DFT results

With r2SCAN+rVV10, we obtain for Sr$_{2}$SiSe$_{2}$S$_{2}$ (No. 11) an electrons per atom (filled shells, Si 3p) of 2.3, an electrons per atom (filled shells, Se 4p) of 5.0, a band centre from the valence band top (filled shells, Se 4p) of -1.79 eV, an electrons per atom (filled shells, S 3p) of 5.0 and a band centre from the valence band top (filled shells, S 3p) of -2.42 eV.

Calculations on CaLa$_{14}$Sc (No. 123) with DFT-r2SCAN yield an electrons per atom (filled shells, La 5d) of 2.3, a band centre from the Fermi level (filled shells, La 5d) of -0.90 eV, an electrons per atom (filled shells, La 4f) of 0.1, a band centre from the Fermi level (filled shells, La 4f) of -0.60 eV, an electrons per atom (filled shells, Sc 3d) of 1.5 and a band centre from the Fermi level (filled shells, Sc 3d) of -0.66 eV.

With r2SCAN+rVV10, we obtain for Na3IrBr6 (P21/c) an electrons per atom (filled shells, Ir 5d) of 7.6, a band centre from the valence band top (filled shells, Ir 5d) of -2.16 eV, an electrons per atom (filled shells, Br 4p) of 5.5 and a band centre from the valence band top (filled shells, Br 4p) of -2.63 eV.

With r2SCAN+rVV10, we obtain for BaSrHgAs$_{2}$ (No. 36) an electrons per atom (filled shells, As 4p) of 4.7 and a band centre from the valence band top (filled shells, As 4p) of -1.68 eV.

Calculations on BaAgZnSn$_{2}$ (No. 119) with DFT-r2SCAN yield an electrons per atom (filled shells, Ba 5p) of 6.0, a band centre from the Fermi level (filled shells, Ba 5p) of -13.80 eV, an electrons per atom (filled shells, Ag 4d) of 9.8, a band centre from the Fermi level (filled shells, Ag 4d) of -5.05 eV, an electrons per atom (filled shells, Zn 3d) of 10 and a band centre from the Fermi level (filled shells, Zn 3d) of -7.52 eV.

Calculations on Ba$_{5}$Sn$_{2}$As$_{6}$ (No. 55) with r2SCAN+rVV10 yield an electrons per atom (filled shells, Ba 5p) of 6.0, a band centre from the valence band top (filled shells, Ba 5p) of -13.27 eV, an electrons per atom (filled shells, Sn 5s) of 1.3, a band centre from the valence band top (filled shells, Sn 5s) of -7.79 eV, an electrons per atom (filled shells, Sn 5p) of 2.4 and an electrons per atom (filled shells, As 4s) of 1.8.

With r2SCAN+rVV10, we obtain for C$_{17}$H$_{11}$AuClN$_{5}$Pt (No. 36) an electrons per atom (filled shells, Pt 5d) of 8.4, a band centre from the valence band top (filled shells, Pt 5d) of -2.46 eV, an electrons per atom (filled shells, Au 5d) of 9.4, a band centre from the valence band top (filled shells, Au 5d) of -2.63 eV, an electrons per atom (filled shells, C 2p) of 2.6 and a band centre from the valence band top (filled shells, C 2p) of -5.27 eV.

With DFT-r2SCAN, we obtain for MgGa$_{2}$O$_{4}$ (No. 160) an electrons per atom (filled shells, Ga 4s) of 0.5, a band centre from the valence band top (filled shells, Ga 4s) of -5.25 eV, an electrons per atom (filled shells, Ga 4p) of 0.7, a band centre from the valence band top (filled shells, Ga 4p) of -3.20 eV, an electrons per atom (filled shells, O 2p) of 5.1 and a band centre from the valence band top (filled shells, O 2p) of -2.00 eV.

With DFT-r2SCAN, we obtain for YBi$_{12}$O$_{20}$ (No. 197) an electrons per atom (filled shells, O 2p) of 5.0 and a band centre from the Fermi level (filled shells, O 2p) of -2.31 eV.

With DFT-r2SCAN, we obtain for Ir6In5B2 (P-62m) an electrons per atom (filled shells, B 2p) of 2.5 and a band centre from the Fermi level (filled shells, B 2p) of -4.83 eV.

With DFT-r2SCAN, we obtain for LiGaSiO$_{4}$ (No. 146) an electrons per atom (filled shells, Ga 4s) of 0.5, a band centre from the valence band top (filled shells, Ga 4s) of -6.02 eV, an electrons per atom (filled shells, Ga 4p) of 0.8, a band centre from the valence band top (filled shells, Ga 4p) of -3.59 eV, an electrons per atom (filled shells, Si 3p) of 0.9 and a band centre from the valence band top (filled shells, Si 3p) of -3.74 eV.

Calculations on Ba$_{4}$InBi$_{8}$ (No. 25) with r2SCAN+rVV10 yield an electrons per atom (filled shells, Ba 5p) of 6.0, a band centre from the Fermi level (filled shells, Ba 5p) of -14.00 eV, an electrons per atom (filled shells, In 5s) of 1.4, a band centre from the Fermi level (filled shells, In 5s) of -5.32 eV, an electrons per atom (filled shells, In 5p) of 2.0 and an electrons per atom (filled shells, Bi 6s) of 1.9.

Calculations on ScHf4TaGe4 (P4/m) with DFT-r2SCAN yield an electrons per atom (filled shells, Sc 3d) of 1.9, a band centre from the Fermi level (filled shells, Sc 3d) of -1.51 eV, an electrons per atom (filled shells, Hf 5d) of 3.2, a band centre from the Fermi level (filled shells, Hf 5d) of -2.32 eV, an electrons per atom (filled shells, Ta 5d) of 4.0 and a band centre from the Fermi level (filled shells, Ta 5d) of -1.80 eV.

With DFT-r2SCAN, we obtain for Pt$_{4}$GeSi$_{3}$ (No. 6) an electrons per atom (filled shells, Si 3p) of 2.7 and a band centre from the Fermi level (filled shells, Si 3p) of -5.23 eV.

With DFT-r2SCAN, we obtain for AgCdInF6 (P42nm) an electrons per atom (filled shells, In 5p) of 0.5, a band centre from the valence band top (filled shells, In 5p) of -4.89 eV, an electrons per atom (filled shells, F 2p) of 5.7 and a band centre from the valence band top (filled shells, F 2p) of -4.09 eV.

With DFT-r2SCAN, we obtain for ScZrGa (No. 107) an electrons per atom (filled shells, Sc 3d) of 1.8, a band centre from the Fermi level (filled shells, Sc 3d) of -1.29 eV, an electrons per atom (filled shells, Zr 4d) of 3.1, a band centre from the Fermi level (filled shells, Zr 4d) of -1.42 eV, an electrons per atom (filled shells, Ga 4s) of 1.2 and a band centre from the Fermi level (filled shells, Ga 4s) of -6.57 eV.

Calculations on Cd$_{2}$(PO$_{4}$)(OH) (No. 2) with DFT-r2SCAN yield an electrons per atom (filled shells, O 2p) of 5.2 and a band centre from the valence band top (filled shells, O 2p) of -2.79 eV.

With r2SCAN+rVV10, we obtain for C16H8F4I2N4 (P-1) an electrons per atom (filled shells, I 5p) of 4.8, a band centre from the valence band top (filled shells, I 5p) of -1.68 eV, an electrons per atom (filled shells, F 2p) of 5.2 and a band centre from the valence band top (filled shells, F 2p) of -6.42 eV.

Calculations on Rb$_{3}$SrNp$_{2}$O$_{9}$ (No. 156) with r2SCAN+U yield an electrons per atom (filled shells, Rb 4p) of 5.9, a band centre from the valence band top (filled shells, Rb 4p) of -8.92 eV, an electrons per atom (filled shells, Np 6d) of 1.7, a band centre from the valence band top (filled shells, Np 6d) of -2.91 eV, an electrons per atom (filled shells, Np 5f) of 3.5 and a band centre from the valence band top (filled shells, Np 5f) of -1.62 eV.

Calculations on Ba$_{12}$Pt$_{2}$Au$_{5}$ (No. 12) with DFT-r2SCAN yield an electrons per atom (filled shells, Ba 5p) of 6.0, a band centre from the Fermi level (filled shells, Ba 5p) of -14.44 eV, an electrons per atom (filled shells, Pt 5d) of 9.5, a band centre from the Fermi level (filled shells, Pt 5d) of -3.03 eV, an electrons per atom (filled shells, Au 5d) of 9.8 and a band centre from the Fermi level (filled shells, Au 5d) of -4.73 eV.

With DFT-r2SCAN, we obtain for Lu2BiO2 (I4/mmm) an electrons per atom (filled shells, Bi 6p) of 3.7, a band centre from the Fermi level (filled shells, Bi 6p) of -2.22 eV, an electrons per atom (filled shells, O 2p) of 4.9 and a band centre from the Fermi level (filled shells, O 2p) of -5.24 eV.

Calculations on La$_{2}$Rh$_{3}$PtSn$_{4}$ (No. 115) with DFT-r2SCAN yield an electrons per atom (filled shells, La 5d) of 2.0, a band centre from the Fermi level (filled shells, La 5d) of -2.33 eV, an electrons per atom (filled shells, La 4f) of 0.2, a band centre from the Fermi level (filled shells, La 4f) of -1.69 eV, an electrons per atom (filled shells, Rh 4d) of 8.5 and a band centre from the Fermi level (filled shells, Rh 4d) of -2.32 eV.

Calculations on Ba$_{3}$Al$_{4}$ (No. 71) with DFT-r2SCAN yield an electrons per atom (filled shells, Ba 5p) of 6.0, a band centre from the Fermi level (filled shells, Ba 5p) of -13.93 eV, an electrons per atom (filled shells, Al 3p) of 2.7 and a band centre from the Fermi level (filled shells, Al 3p) of -1.44 eV.

Calculations on LaZn$_{11}$Al (No. 12) with DFT-r2SCAN yield an electrons per atom (filled shells, Al 3p) of 3.4 and a band centre from the Fermi level (filled shells, Al 3p) of -4.03 eV.